Simulation summary

compound	space group	theory	remark	mixing energy relative to CaMg₂S₃ and CaMg₂Se₃ in the Immm structure [meV per atom]
CaMg2Se2S	Imm2	hybrid DFT (HSE06)	doubtful: it includes the strain energy of another functional's geometry	9.293